{"formula": "polar orthorhombic (Pca21) ZrO2 with Ti on 6.25% of the cation sites", "case": "(111) film at +1% biaxial strain, one quasi-random Zr30Ti2O64 cell, single domain, axis 1 the long one and 3 along the polarization as counted from fluorite", "xc": "r²SCAN", "remark": "not checked against measurements", "piezoelectric constant d33,f of a clamped film (along its normal) [pm/V]": -2.14}
{"formula": "aqueous-phase redox equilibrium [RuF3(H2O)3]⁺ + e⁻ ⇌ [RuF3(H2O)3]⁰", "xc": "LC-ωPBE-D3(BJ)/SMD//B3LYP-D4 with no outer waters and a literature proton hydration energy", "remark": "the same calculation in ωB97M-V/SMD missed its lab check; the method's mean absolute error on like measurements is 0.44 V", "standard reduction potential vs SHE [V]": 1.13}
{"formula": "NH2⁻ formation from gaseous Ga(NH2)3 by electron-induced ion-pair dissociation, leaving Ga(NH2)2⁺", "xc": "PBE0-D3(BJ)//ωB97X-D3(BJ)", "remark": "not checked against measurements", "thermochemical threshold energy at 0 K [eV]": 9.76}
{"formula": "one F atom replacing one O atom in amorphous In-Zn oxide (In:Zn atomic ratio 1:1)", "case": "O site originally coordinated by Zn (1.97 Å) and three In (2.17, 2.17, 2.22 Å), EF at the CBM, referenced to ½F2 and ½O2", "xc": "DD-PBE0", "remark": "a learned potential made the glass; not checked against measurements; one site in one model", "formation energy (charge +1) [eV]": -1.19}
{"formula": "monoclinic HfO2", "sg": "P2_1/c", "case": "Sc replacing Hf, -1 charge state, 1 × 10²⁰ defects per cm³, excluding scattering by free carriers, isotropic average", "xc": "r2SCAN + T-matrix and Boltzmann transport", "remark": "this method missed its lab check on dopants that give free carriers; the defect's scattering is probably a little low; the host's anharmonic force constants fit less well than usual", "lattice thermal conductivity at 200 K [W/(m K)]": 19.3, "lattice thermal conductivity at 400 K [W/(m K)]": 9.05, "lattice thermal conductivity at 600 K [W/(m K)]": 6.13}
{"formula": "fcc Cu(100) with one adsorbed S atom per cell", "case": "102 Å² surface cell", "xc": "r2SCAN + Boltzmann transport", "remark": "this method missed its lab check", "diffuseness 1 - p of electron scattering (share of drift momentum lost, 0 if specular)": 0.387, "added resistivity times thickness per surface of a thick film [μΩ cm nm]": 4.42, "diffuse-scattering cross-section per defect [Å²]": 38.9, "rise in resistivity times thickness over the clean surface's, scaled to one defect per nm² [μΩ cm nm]": 4.44}
{"formula": "TiO2 in its rutile form", "case": "(001) film, 25% of the mismatch with IrO2 accommodated elastically, space group P42/mnm", "xc": "r2SCAN+rVV10", "remark": "not checked against measurements", "strain energy relative to the stress-free cell [meV per formula unit]": 2.7, "mean in-plane stress (positive if tensile) [GPa]": -2.4, "imposed biaxial strain (positive if tensile) [%]": -0.60}
{"formula": "Ru(0001) surface carrying 1.3 adsorbed sulfur atoms per nm², with no termination before adsorption", "case": "0.76 nm² supercell", "xc": "r2SCAN+rVV10", "remark": "from a provisional projection", "mean ICOHP of the intact back bonds to Ru before the modification (surface Ru bonded to 1 S of the added atoms) [eV]": -1.57, "mean ICOHP of the intact back bonds to Ru after the modification (surface Ru bonded to 1 S of the added atoms) [eV]": -1.41}
{"formula": "N vacancy near the interface of Si3N4 on polar GaN surfaces", "case": "6.0 Å into the GaN from interface 2, the N face, (000-1), of GaN against Si3N4, at a site bonded to 4 Ga, Fermi level at the VBM of GaN, against N2 molecules", "xc": "HISS", "remark": "one site in one model; not checked against measurements", "formation energy (charge +3) [eV]": -0.34, "formation energy (charge +2) [eV]": 0.39, "formation energy (charge +1) [eV]": 1.09, "formation energy (charge 0) [eV]": 4.68, "formation energy (charge -1) [eV]": 8.37}
{"formula": "gas-phase dissociation LaH(OMe)2 → La(OMe)2 + H", "xc": "B2GP-PLYP-D3(BJ)//ωB97X-D3(BJ)", "remark": "not checked against measurements", "bond dissociation energy at 0 K [eV]": 2.64}
{"formula": "gaseous PEt3", "case": "name: triethylphosphine", "xc": "r2SCAN-D4//ωB97X-D3(BJ)", "remark": "this method's mean absolute error is over its lab check's limit", "vertical ionization energy [eV]": 8.02}
{"formula": "reaction HF + SiH2(OH)(PH2) → SiH2F(OH) + PH3 in aqueous solution", "case": "in pure water, 1 M undissociated molecules, continuum solvation only", "xc": "LC-ωPBE-D3(BJ)/SMD//B3LYP-D4", "remark": "checked against only a few measurements; the continuum hydrates HF too weakly", "Gibbs energy of reaction at 25 °C [kJ/mol]": -111.8}
{"formula": "α-cristobalite SiO2(101) with 4.9 single silanols per nm²", "case": "surface O atom (bonded to Si, and to Si of the adsorbate; 0.1 Å above the adsorbate-free surface's top heavy atom) beside the adsorbed product of the step O-Si(SiCl3)Cl2* + H → O-Si(SiCl3)Cl* + HCl (earlier: Si2Cl6 binds at O-H and loses Cl as HCl; SiCl3 = trichlorosilyl), coverage 0.61 per nm²", "xc": "r2SCAN+rVV10", "remark": "the product may have lower forms", "bond length O-Si [Å]": 1.62, "bond length O-Si (to the adsorbate) [Å]": 1.62}
{"formula": "clean (010) face of orthorhombic NiSi (Pnma, shortest axis b)", "case": "surface Ni atom (bonded to 4 Si, and to F of the adsorbate; 0.2 Å above the adsorbate-free surface's top heavy atom) beside reacted MoF6 (split into F4Mo (on Ni and Si) and 2 × F (on Si)), θ = 0.89 nm⁻²", "xc": "RPBE ΔSCF on r2SCAN+rVV10 geometries", "remark": "its lab check passed, but had no case like this; the thin slab distorts; the surface is metastable, as it has a lower form; other products may be lower", "core-level Ni 2p3/2 binding-energy shift (relative to the substrate's own line) [eV]": -0.62}
{"formula": "c-BAs", "case": "interstitial Si atom, charge state +2, free-carrier scattering neglected, defect concentration 1 × 10²⁰ cm⁻³", "xc": "HSE06 (partly with r2SCAN force constants) + T-matrix and Boltzmann transport", "remark": "the same calculation in r2SCAN missed its lab check on dopants that give free carriers; from a small supercell, whose images affect the defect strongly", "mean phonon-defect scattering rate (1.5 THz) [ns⁻¹]": 0.24, "mean phonon-defect scattering rate (2 THz) [ns⁻¹]": 0.85, "mean phonon-defect scattering rate (3 THz) [ns⁻¹]": 7.0, "mean phonon-defect scattering rate (4 THz) [ns⁻¹]": 75, "mean phonon-defect scattering rate (6 THz) [ns⁻¹]": 120, "mean phonon-defect scattering rate (8 THz) [ns⁻¹]": 92}
{"formula": "a Si dangling bond (backed by three C) near the interface of SiO2 on 4H-SiC(11-20)", "case": "0.8 Å into the 4H-SiC from interface 2, total charge +1, reaction: Si-H + H in a bond of the channel → bare Si + H2", "xc": "HISS", "remark": "one path at one site in one model; an end point may not be fully relaxed; a higher saddle may be missing; more than one step, with one saddle converged; the same calculation in HSE06 missed its lab check", "energy of the transition state relative to the neutral dangling bond alone, H2 in the gas and a hole at the valence edge of 4H-SiC [eV]": -0.28}